Computed values

SevenNet-0 (machine-learned potential) gives hafnium(IV) oxide (space group P4₂/nmc, no. 137) an energy relative to the fluorite structure of -25.09 meV/atom. rSCAN gives rutile-type zirconium(IV) oxide (remark: doubtful: it includes the strain energy of another functional's geometry) an energy relative to the fluorite structure of 7.31 meV/atom.